amorphous GeSe, reaction Ge-Se + NH3 → Ge-NH2 + H-Se of one molecule with one Ge-Se bond, at one 2.43 Å bond picked for a low transition state, with the attacked Ge bonded to 2 Se and 2 Ge, and the leaving Se to 2 Ge at an angle of 94° to the bond; r²SCAN on r²SCAN+rVV10 geometries (remark: barely checked against measurements; a learned potential made the glass; probably about 0.2 eV too low, to judge by coupled cluster on molecules; the highest of 2 saddles); saddle-point energy (isolated molecule + pristine glass taken as zero): 1.30 eV; barrier height from the molecule's lowest-energy configuration adjacent to the bond: 1.40 eV
hydrogen-free silicon oxycarbide glass with 9 atomic percent carbon (simulated as Si42C10O64), reaction Si-C + CH3OH → Si-OCH3 + H-C of one molecule with one Si-C bond, one typical bond, r(Si–C) = 1.92 Å, CN(attacked Si) = 2 O + 2 C, CN(leaving C) = 4 Si, θ at C = 100°, 110°, 113° relative to the bond; PBE0-D3(BJ) on r²SCAN+rVV10 geometries (remark: barely checked against measurements; the glass is a bond-switching model; probably about 0.2 eV too low, to judge by coupled cluster on molecules); saddle-point energy (isolated molecule + pristine glass taken as zero): 3.28 eV; barrier height from the molecule's lowest-energy configuration adjacent to the bond: 3.85 eV
Ge(110), with one H on each top Ge atom, etch step (*Ge)(*GeH)2Ge(NH2) + HCl(g) → (*Ge)(*GeH)GeCl(NH2) + *GeH2 (HCl breaking the Ge-Ge chain bond), 1.36 nm² cell; HSE06-D3(BJ)//r²SCAN+rVV10 with a ωB97M-V cluster correction (remark: r2SCAN+rVV10 missed its lab check on barriers; a higher saddle may lie on the way); TS energy relative to isolated reactants: 1.53 eV; reverse activation energy: 0.78 eV
a-HfAl2O5, reaction Al-O + H2 → Al-H + H-O of one molecule with one Al-O bond, for cleavage of one typical 1.79 Å bond between the Al under attack (bound to 4 O) and the departing O (bound to 2 Al and 2 Hf, at 107°, 109° and 110° to that bond); r²SCAN+rVV10 (remark: barely checked against measurements; a learned potential made the glass; other bonds change too; probably about 0.2 eV too low, to judge by coupled cluster on molecules; the search is unsure in glasses with a metal; the attacked bond doesn't fully break); saddle-point energy (isolated molecule + pristine glass taken as zero): 2.71 eV; barrier height from the molecule's lowest-energy configuration adjacent to the bond: 1.09 eV
amorphous GeSe2, reaction Se-Se + HBr → Se-Br + H-Se of one molecule with one Se-Se bond, at one 2.36 Å bond picked as typical, with the attacked Se bonded to 1 Ge and 1 Se, and the leaving Se to 1 Se and 1 Ge at an angle of 101° to the bond; rev-vdW-DF2 on r²SCAN+rVV10 geometries (remark: barely checked against measurements; a learned potential made the glass; other bonds change too; probably about 0.2 eV too low, to judge by coupled cluster on molecules); saddle-point energy (isolated molecule + pristine glass taken as zero): 0.75 eV; barrier height from the molecule's lowest-energy configuration adjacent to the bond: 1.03 eV
a-CaMgSi2O6, reaction Ca-O + HF → Ca-F + H-O of one molecule with one Ca-O bond, at a representative 2.43 Å Ca–O bond, with the attacked Ca coordinated by 7 O, and the leaving O by 1 Si and 3 Ca at 105°, 110° and 117° to that bond; r²SCAN+rVV10 (remark: barely checked against measurements; a learned potential made the glass; other bonds change too; probably about 0.2 eV too low, to judge by coupled cluster on molecules; the search is unsure in glasses with a metal); saddle-point energy (isolated molecule + pristine glass taken as zero): 0.06 eV; barrier height from the molecule's lowest-energy configuration adjacent to the bond: 0.80 eV
amorphous Si3N4 with 4.3 F and 4.3 NH per nm², etch step (*N)SiF3 + Cl(g) → *N• + SiClF3(g) (Cl• breaking the last Si-N back bond, from the Si side; once the site has reacted with 2 HF), four-coordinate silicon site, initial bond distances 1.57, 1.58 and 1.58 Å to fluorine and 1.67 Å to nitrogen, 1.16 nm² cell; RPBE//r²SCAN+rVV10 (remark: r2SCAN+rVV10 missed its lab check on barriers; a higher saddle may lie on the way; its edge-sharing tetrahedra may be unusually reactive; one patch of a glass that a learned potential made; one site of one small amorphous model; semilocal DFT tends to lower or remove radicals' barriers; the surface is metastable, as it has a lower form; without the halogen atom's spin-orbit coupling); transition state energy with respect to the separated reactants: 0.00 eV
amorphous SiOCN with 11% H (modelled as Si40O40N18C10H14), reaction Si-O + HBr → Si-Br + H-O of one molecule with one Si-O bond, at one 1.63 Å bond picked for a low transition state, with the attacked Si bonded to 4 O, and the leaving O to 2 Si at an angle of 144° to the bond; r²SCAN on r²SCAN+rVV10 geometries (remark: barely checked against measurements; the glass is a bond-switching model; probably about 0.2 eV too low, to judge by coupled cluster on molecules); saddle-point energy (isolated molecule + pristine glass taken as zero): 0.64 eV; barrier height from the molecule's lowest-energy configuration adjacent to the bond: 0.92 eV
amorphous ZnSnO3, reaction Zn-O + H2O → Zn-OH + H-O of one molecule with one Zn-O bond, at one 1.99 Å bond picked as typical, with the attacked Zn bonded to 4 O, and the leaving O to 4 Zn at angles of 90°, 109° and 113° to the bond; r²SCAN on r²SCAN+rVV10 geometries (remark: barely checked against measurements; a learned potential made the glass; other bonds change too; probably about 0.2 eV too low, to judge by coupled cluster on molecules; the search is unsure in glasses with a metal; the energy may include a settling of the glass); saddle-point energy (isolated molecule + pristine glass taken as zero): 1.91 eV
(101) α-cristobalite SiO2 bearing 4.9 NH2 groups per nm², etch step (*O)3SiF + HCl(g) → (*O)2SiClF + *OH (HCl breaking the Si-O back bond), 1.63 nm² surface cell; rev-vdW-DF2//r²SCAN+rVV10 (remark: r2SCAN+rVV10 missed its lab check on barriers; the surface is metastable, as it has a lower form); TS energy relative to isolated reactants: 0.99 eV; reverse activation energy: 0.32 eV
porous OSG (SiCOH) network of composition Si27C18O45H54 with three Si atoms for every two methyl groups, reaction Si-CH3 + HBr → Si-Br + CH4 of one molecule with one Si-CH3 bond, single site chosen for a low-energy transition state: bond length 1.84 Å, Si under attack with 3 O and 1 C neighbors, departing C with 3 H and 1 Si neighbors and angles to the bond of 111°, 111° and 111°; r²SCAN on r²SCAN+rVV10 geometries (remark: barely checked against measurements; the glass is a bond-switching model; probably about 0.2 eV too low, to judge by coupled cluster on molecules); saddle-point energy (isolated molecule + pristine glass taken as zero): 1.49 eV; barrier height from the molecule's lowest-energy configuration adjacent to the bond: 1.71 eV
a-HfSiO4, reaction Si-O + NH3 → Si-NH2 + H-O of one molecule with one Si-O bond, attack at the Si of one SiO4 unit, 1.62 Å bond taken as typical, leaving O shared by 2 Si with a bridging angle of 138°; rev-vdW-DF2 on r²SCAN+rVV10 geometries (remark: barely checked against measurements; a learned potential made the glass; other bonds change too; probably about 0.2 eV too low, to judge by coupled cluster on molecules; the search is unsure in glasses with a metal); saddle-point energy (isolated molecule + pristine glass taken as zero): 2.23 eV